DFT results

| Compound | Symmetry | Case | Method | Result |
|---|---|---|---|---|
| ordered Si<sub>0.5</sub>Sn<sub>0.5</sub> | P3m1 | (11-20) plane strained biaxially by -1% | GGA-PBEsol | lattice constant a 4.183 Å; lattice constant c 10.39 Å; density 4.604 g/cm³; mean distance to the nearest neighbour 2.505 Å; shortest distance from Si to its first shell of neighbours 2.340 Å; longest distance from Si to its first shell of neighbours 2.577 Å |
| SnGe<sub>2</sub>O<sub>6</sub> | C222 | under an applied pressure of 2.5 GPa | r²SCAN | lattice constant a 5.439 Å; lattice constant b 9.588 Å; lattice constant c 6.133 Å; density 3.738 g/cm³; mean distance to the nearest neighbour 1.745 Å; mean distance from the Ge site to its 4 nearest neighbours 1.723 Å |
| GeSc<sub>2</sub>SeTe<sub>3</sub> | Imm2 | under an applied pressure of 3 GPa | r²SCAN | lattice constant a 5.702 Å; lattice constant b 5.787 Å; lattice constant c 11.21 Å; density 5.606 g/cm³; mean distance to the nearest neighbour 2.743 Å; mean distance from the Sc site to its 6 nearest neighbours 2.855 Å |
| TiTaO<sub>4</sub> | Cmmm | - | GGA-PBEsol | lattice constant a 6.624 Å; lattice constant b 6.752 Å; lattice constant c 2.986 Å; density 7.282 g/cm³; mean distance to the nearest neighbour 1.999 Å; shortest distance from O to its first shell of neighbours 1.989 Å |
| HfPtSe<sub>4</sub> | P2/m | (100) plane strained biaxially by -1.6% | PBE+D3(BJ) | lattice constant a 5.965 Å; lattice constant b 3.683 Å; lattice constant c 6.011 Å; density 8.678 g/cm³; mean distance to the nearest neighbour 2.571 Å; shortest distance from Pt to its first shell of neighbours 2.539 Å |
| W6Mn11B5 | C2/m | - | GGA-PBE | lattice constant a 11.06 Å; lattice constant b 7.720 Å; lattice constant c 6.689 Å; β of the conventional cell 120.4 ° |
| ordered Ta<sub>0.2</sub>Nb<sub>0.8</sub>N | P-6m2 | (11-20) plane strained biaxially by +1.2% | r²SCAN | lattice constant a 2.972 Å; lattice constant c 14.57 Å; density 9.362 g/cm³; mean distance to the nearest neighbour 2.237 Å; shortest distance from Ta to its first shell of neighbours 2.233 Å; longest distance from Ta to its first shell of neighbours 2.250 Å |
| Au2HgIn | P-6m2 | at 0.5 GPa | LDA | lattice constant a 4.294 Å; lattice constant c 16.07 Å; density 13.77 g/cm³; mean distance to the nearest neighbour 2.746 Å; mean distance from the In site to its 6 nearest neighbours 2.816 Å |